First-principles data

crystal  symmetry  case  functional  remark  result
hafnon (hafnium silicate)  -  F atom occupying an O lattice site neighboring H in an interstitial position ($\mathrm{F_{O}}$–$\mathrm{H_{i}}$), charge +1, spin 1/2, about C1 symmetry, nucleus: O with 1 Si at 1.64 Å and 2 Hf at 2.14 to 2.27 Å, 2.19 Å from the atom with the most spin  r2SCAN on HSE06 geometries  this charge is never the stable one  net spin on the atom (in its Voronoi cell) 0.043 electrons
pristine Rh(111)  -  surface Rh atom (bonded to H and 9 Rh, and to N of the adsorbate; 0.1 Å above the adsorbate-free surface's top heavy atom) beside the adsorbed product of the step NH2* → NH* + H* (earlier: NH2 is adsorbed alone), coverage 1.01 per nm²  r2SCAN on r2SCAN+rVV10 geometries  the product may have lower forms  Bader charge of Rh (ground state) 0.19 e; Bader charge of Rh (with the core hole, counting its charge) 0.05 e
reaction SiF$_{3}$(Si(GeH$_{3}$)$_{2}$(SiH$_{3}$))(aq) + H$_{2}$O$_{2}$(aq) → SiF$_{3}$(OSi(GeH$_{3}$)$_{2}$(SiH$_{3}$))(aq) + H$_{2}$O(aq)  -  undissociated molecules at 1 mol/L in pure water, no explicit solvent  r2SCAN-D4/SMD//B3LYP-D4  checked against only a few measurements  Gibbs energy of reaction at 25 °C -491.9 kJ/mol
a-InGaZnO (In:Ga:Zn = 1:4:1)  -  Zn atom (bonded to 4 O; 3.89 Å from the defect) at an O vacancy (charge +2; the missing O was bonded to 2 Ga and 1 Zn; nearest metals Ga at 2.3 Å, Zn at 2.4 Å, Ga at 2.6 Å, Ga at 3.5 Å and Ga at 3.6 Å)  DFT (r2SCAN)  such values missed their lab check; a learned potential made the glass  quadrupole coupling C_Q of ⁶⁷Zn -28.8 MHz; field-gradient asymmetry η 0.56
a-GeSe  -  reaction Ge-Se + HCl → Ge-Cl + H-Se of one molecule with one Ge-Se bond, at one 2.55 Å bond picked for a low transition state, with the attacked Ge bonded to 2 Se, and the leaving Se to 2 Ge at an angle of 107° to the bond  r2SCAN on r2SCAN+rVV10 geometries  not checked against measurements; a learned potential made the glass  energy of the molecule beside the bond before it reacts (relative to the free gas and the empty glass) 0.34 eV
Mg_n (n = 2) on O-precovered Ru(0001) (¼ ML O in hcp hollows, 2×2 periodicity)  -  lowest form found, unreacted with the surface  DFT (PBEsol)  the same calculation in r2SCAN+rVV10 missed its lab check; rests on an intact structure that is metastable against reacting with the surface  binding energy per atom against isolated adatoms (positive if bound) 0.02 eV; energy to detach one atom as an isolated adatom 0.04 eV; energy per atom relative to the bulk metal -0.67 eV; binding energy per atom against free atoms (positive if bound) 2.38 eV
orthorhombic NiSi (nickel monosilicide)  No. 62  Rh diffusion by exchange with a vacancy, on Ni's site, paired with a vacancy of Ni, axes b < a < c  DFT (r2SCAN)  not checked against measurements; activation energies built on it missed their lab check  migration barrier (along [010]) 2.67 eV; upper bound on the migration barrier (in all three dimensions) 2.76 eV; top of the highest hop in which the guest moves (above the lowest guest-vacancy pair) 2.67 eV
a-InGaZnO (In:Ga:Zn = 2:1:3)  -  Ga atom (bonded to 4 O; 2.91 Å from the defect) at interstitial H (charge +1; as a hydroxyl; nearest metals Ga at 2.2 Å, Zn at 2.4 Å, Zn at 2.6 Å, Ga at 2.9 Å and In at 2.9 Å)  HSE06 on r2SCAN geometries  such values missed their lab check; a learned potential made the glass  quadrupole coupling C_Q of ⁷¹Ga 16.7 MHz
hexagonal AlTi$_{2}$N  No. 194  Ge in an interstitial position ($\mathrm{Ge_{i}}$)  DFT (r2SCAN)  not checked against measurements  solution energy (against bulk Ge) 1.74 eV
Sb_4/θ-TaN(0001) with 1 ML NH occupying the next N sites  -  lowest form found, unreacted with the surface  RPBE  the same calculation in r2SCAN+rVV10 missed its lab check; an idealized termination  binding energy per atom against isolated adatoms (positive if bound) 1.96 eV; energy to detach one atom as an isolated adatom 3.32 eV; binding energy per atom against free atoms (positive if bound) 2.13 eV; energy to split into adsorbed clusters of 2 and 2 atoms 2.71 eV
Mg_3 cluster on the clean InP(110) surface  -  lowest form found, unreacted with the surface  DFT (PBEsol)  the same calculation in r2SCAN+rVV10 missed its lab check; may include a change of the surface itself; the intact adatom is only metastable; the flat form isn't level  binding energy per atom against isolated adatoms (positive if bound) 0.01 eV; energy to detach one atom as an isolated adatom 0.47 eV
NiSi2  Fm-3m  Ge on Ni's site, rich limits set by the pure elements or spontaneous vacancies, ignoring other compounds  DFT (r2SCAN)  not checked against measurements  solution energy (Ni-rich, Ge from bulk Ge) 3.64 eV; solution energy (Si-rich, Ge from bulk Ge) 3.30 eV
the aqueous reaction H2O + GeF2(OH)(OSiH3) → SiH3(OH) + GeF2(OH)2  -  undissociated molecules at 1 mol/L in pure water, no explicit solvent  LC-ωPBE-D3(BJ)/SMD//B3LYP-D4  checked against only a few measurements  Gibbs energy of reaction at 25 °C -4.9 kJ/mol
reaction Ru(Me-amd)2(CO)2* → Ru(Me-amd)(CO)2* + Me-amd* on Al/Ru-terminated RuAl(110)  -  Me-amd: N,N'-dimethylacetamidinate  RPBE//rev-vdW-DF2  this method puts whole depositions too far uphill  reaction energy (each species adsorbed separately) -1.34 eV
gaseous ZnCl2(OH2)  -  name: aquadichlorozinc  binary-encounter-Bethe (BEB) theory on G0W0 levels//ωB97X-D3(BJ)  not checked against measurements  total electron-impact ionization cross section at 100 eV 11.9 Å²; total electron-impact ionization cross section at 200 eV 9.86 Å²; total electron-impact ionization cross section at 500 eV 6.18 Å²; total electron-impact ionization cross section at 1000 eV 3.89 Å²
AlN (aluminum nitride)  -  Ca atom occupying an Al lattice site neighboring a Ca atom occupying an Al lattice site ($\mathrm{Ca_{Al}}$–$\mathrm{Ca_{Al}}$), charge 0, spin 1, about C1 symmetry, nucleus: Ca with 4 N at 2.18 to 2.25 Å, part of the defect, 2.21 Å from the atom with the most spin  DD-PBE0 on HSE06 geometries  -  quadrupole coupling eQVzz/h of ⁴³Ca -3.31 MHz; net spin on the atom (in its Voronoi cell) 0.046 electrons
tetragonal AlGaSb$_{2}$  No. 115  S atom occupying a Sb lattice site ($\mathrm{S_{Sb}}$), an ordered alloy  hybrid DFT (HSE06)  spin-orbit coupling matters here, and is left out; a less sure level; may be too deep; this method missed its lab check  transition level above valence band (+1/0) 1.06 eV; transition level below conduction band (+1/0) 0.04 eV
ZrO$_{2}$ in space group Pca2₁ (No. 29)  -  clamped to the polar phase's (011) plane at -3% biaxial strain, in its own lowest orientation  r2SCAN+rVV10  -  mean Bader charge of Zr 2.69 e; mean Bader charge of O -1.34 e
amorphous InZnO_x (In/Zn = 1/5)  -  O atom (bonded to 2 In and 2 Zn at 2.01 to 2.21 Å), defect-free, quenched sample 4  DFT (r2SCAN)  such values missed their lab check; a learned potential made the glass  quadrupole coupling C_Q of ¹⁷O 2.48 MHz; field-gradient asymmetry η 0.65
amorphous InZnO_x (In/Zn = 1/3)  -  O atom (of a hydroxyl; neighbours In at 2.10 Å (which has 6 O), In at 2.20 Å (5 O), In at 2.32 Å (6 O); H at 0.973 Å; 0.97 Å from the defect) at interstitial H (charge +1; as a hydroxyl; nearest metals Zn at 2.3 Å, In at 2.5 Å, In at 2.5 Å, In at 2.7 Å and In at 2.8 Å), 1 eV broadening, energy scale calibrated to ZnO's measured peak  LAK with a full core hole on r2SCAN geometries  not checked against measurements; a learned potential made the glass  peak cross-section of the O K-edge absorption (1st of 2 peaks) 1.23 Mb; peak cross-section of the O K-edge absorption (2nd of 2 peaks) 1.14 Mb
interstitial O at the asymmetric 61.9° grain boundary (1 -5 5)/(-7 -1 1) (Σ17) in fluorite CoSi2  -  site ranked 2 of 77 from the most stable by a learned potential, 0.99 solute atoms per nm²  DFT (PBEsol)  not checked against measurements; may depend on the cell's size  segregation energy from its most stable site in bulk CoSi2 (negative if bound) -1.04 eV
clean 2×1-reconstructed Si$_{0.25}$Ge$_{0.75}$(001) surface  -  band of the antisymmetric C-H stretch of CH3 bonded to Si (2 modes per cell) at the reacting site after the step SiH3CH3(g) → SiH2CH3* + H* (at the two atoms of one dimer (bare Si and bare Si)), 2.5 nm² cell  rev-vdW-DF2  not checked against measurements; the product may have lower forms  infrared intensity (per cell, field normal to the surface) 3.6 km/mol
β-Si$_{3}$N$_{4}$(0001) with NH$_{2}$ and NH coverages of 6.0 and 6.0 nm⁻²  -  etch step (*N)2(*NH)Si(OCH3) + H2O(g) → (*N)2(*NH)Si(OH) + CH3OH(g) (H2O replacing OCH3), 1.50 nm² cell  HSE06-D3(BJ)//r2SCAN+rVV10  -  lowest unoccupied level of the slab (after the step, with any gaseous product gone, relative to vacuum) -0.76 eV
polar Pca2₁ HfO$_{2}$ containing Ba on 6.25% of cation sites together with compensating O-site vacancies on 3.12% of O sites  -  (111) film at 0% biaxial strain, one quasi-random Hf30Ba2O62 cell, lowest unconstrained path found for polarization reversal in 32 formula units  DFT (PBEsol)  not checked against measurements  switching barrier 26.1 meV per formula unit
F⁻-mediated splitting of Si(OH)$_{3}$-N(CH$_{3}$)SiH$_{3}$ (SiCN model cluster) at its Si–N bond under aqueous conditions  -  3 further explicit waters, etchant at 1 mol/L, associative path  ωB97M-V/SMD//B3LYP-D4  this method missed its lab check  electronic energy of the reactant complex relative to the separated reactants -61.3 kJ/mol; electronic energy of the first transition state relative to the separated reactants (Si-F forms) -33.4 kJ/mol; electronic energy of the first intermediate relative to the separated reactants (adduct) -56.0 kJ/mol; electronic energy of the second transition state relative to the separated reactants (H transfer) -16.7 kJ/mol; electronic energy of the second intermediate relative to the separated reactants (adduct) -34.7 kJ/mol; electronic energy of the third transition state relative to the separated reactants (H transfer) -25.2 kJ/mol
cyclo[CH(O)CHCHCHCHCH] surface species on iridium (100)  -  -  rev-vdW-DF2  this method missed its lab check  formation energy (against H2O(g), CH4(g) and H2(g)) 4.71 eV
orthorhombic PbZrO$_{3}$ (lead zirconate)  No. 55  Gd atom occupying a Pb lattice site ($\mathrm{Gd_{Pb}}$), on the 4h site with 8 O neighbours at a mean 2.73 Å, with the pure elements as reservoirs  rev-vdW-DF2 with HSE06 band edges  the guest's 4f shell is frozen; not checked against measurements  formation energy with Fermi level in mid gap -5.37 eV; most stable charge with Fermi level in mid gap 1 e
gas-phase silylation MnCp2 + SiH4 → Mn(SiH3)Cp + CpH  -  -  ωB97X-D3(BJ)  a ground state's spin is unsure  reaction entropy at 298 K and 1 bar 34.9 J/(mol K); zero-point contribution to the reaction enthalpy 7.9 kJ/mol
monoclinic gallium oxide  -  vanadium atom occupying a Ga lattice site, on the Ga site with 6 O neighbours at a mean 2.00 Å, net spin 0 μB at charge +2 and 1 μB at charge +1, in a metastable form at charge +2  DFT (r2SCAN)  this method missed its lab check  transition level above valence band (+2/+1) 0.68 eV; transition level below conduction band (+2/+1) 2.34 eV
MgO  Fm-3m  F on O's site next to F on O's site, charge +1, spin 1/2, about D2h symmetry, nucleus: Mg with 4 O at 2.02 to 2.09 Å, with the most spin, mean of 2 alike  hybrid DFT (HSE06)  this charge is never the stable one; the isotropic part lacks core polarization  principal ²⁵Mg hyperfine value (smallest in size) -75.4 MHz; principal ²⁵Mg hyperfine value (middle in size) -75.5 MHz; principal ²⁵Mg hyperfine value (largest in size) -82.2 MHz
amorphous GaZnO_x (Ga/Zn = 1/2)  -  24 Ga atoms, defect-free, quenched sample 6  DFT (r2SCAN)  such values missed their lab check; a learned potential made the glass  mean size of the quadrupole coupling C_Q of ⁷¹Ga (over all) 15.7 MHz; mean size of the quadrupole coupling C_Q of ⁷¹Ga (over the 20 bonded to 4 O) 15.3 MHz; mean size of the quadrupole coupling C_Q of ⁷¹Ga (over the 4 bonded to 5 O) 17.3 MHz
amorphous InZnO_x (In/Zn = 1/2)  -  O atom (bonded to 2 In and 1 Zn; to 3 In and 1 Zn without the defect; 3.14 Å from the defect) at an O vacancy holding one H (charge -1; as H on metal; the missing O was bonded to 3 Zn; nearest metals Zn at 1.7 Å, Zn at 1.7 Å, Zn at 2.8 Å, Zn at 3.1 Å and In at 3.1 Å)  LAK on r2SCAN geometries  such values missed their lab check; a learned potential made the glass; it may ionize in a larger cell; metals trap two of the electrons, and in HSE06 such forms are almost never as stable as charge +1; includes a lasting rearrangement of the glass  quadrupole coupling C_Q of ¹⁷O 3.94 MHz